DFT results

- Cd$_{2}$Te$_{5}$Zn$_{3}$ (space group R3m, rhombohedral): rSCAN reciprocal of the direction-averaged inverse hole effective mass 0.265 m0